crystal  functional  remark  result
Nb (110) deposited on baddeleyite-type ZrO2 (111)  r2SCAN+rVV10 with HSE06 band edges  -  electron Schottky barrier 1.11 eV
c-BN (001)–NbAu2 interface  r2SCAN with HSE06 band edges  this method failed its lab check  electron Schottky barrier 2.90 eV; hole Schottky barrier 2.88 eV
Fm-3m TaC(100) on F-43m InSb(110)  r2SCAN+rVV10 with HSE06 band edges  this method failed a lab check: a barrier's change between two metals on one substrate  electron Schottky barrier -0.07 eV; hole Schottky barrier 0.16 eV
Al (111) (Fm-3m) on an InS (101) (Pnnm) substrate  r2SCAN+rVV10 with HSE06 band edges  this method failed a lab check: a barrier's change between two metals on one substrate  electron Schottky barrier 0.65 eV; hole Schottky barrier 1.24 eV
FeRh (100) (Pm-3m) on a PtGeSe (010) (Pca21) substrate  r2SCAN+rVV10 with HSE06 band edges  this method failed a lab check: a barrier's change between two metals on one substrate  electron Schottky barrier 0.34 eV; hole Schottky barrier 0.55 eV
Fm-3m ZrC(100) on C2/c Y2MoO6(110)  r2SCAN+rVV10 with HSE06 band edges  this method failed a lab check: a barrier's change between two metals on one substrate  electron Schottky barrier 0.79 eV; hole Schottky barrier 2.54 eV
Zr2Pd on 3C-SiC(001)  r2SCAN with HSE06 band edges  this method failed its lab check  electron Schottky barrier 0.26 eV; hole Schottky barrier 1.96 eV
P-6m2 LiPd(10-11) on Fd-3m La2Hf2O7(110)  r2SCAN+rVV10 with HSE06 band edges  this method failed a lab check: a barrier's change between two metals on one substrate  electron Schottky barrier 1.83 eV; hole Schottky barrier 4.07 eV
PdAs2 (111) (Pa-3) on a WSe2 (0001) (P63/mmc) substrate  r2SCAN+rVV10 with HSE06 band edges  this method failed a lab check: a barrier's change between two metals on one substrate  electron Schottky barrier 0.34 eV; hole Schottky barrier 1.08 eV
ZrSi2 on GaSb(110)  r2SCAN with HSE06 band edges  this method failed a lab check: a barrier's change between two contacts on one III–V crystal; this method failed a lab check: a barrier's change between two nitrides or other such compounds on Si or Ge  electron Schottky barrier 0.34 eV; hole Schottky barrier 0.20 eV
4H-SiC (0001)–TiB2 interface  r2SCAN with HSE06 band edges  this method failed its lab check  electron Schottky barrier 0.88 eV; hole Schottky barrier 2.26 eV
HfB12 (110) (Fm-3m) on a Cu2O (110) (Pn-3m) substrate  r2SCAN+rVV10 with HSE06 band edges  this method failed a lab check: a barrier's change between two metals on one substrate  electron Schottky barrier 1.14 eV; hole Schottky barrier 0.82 eV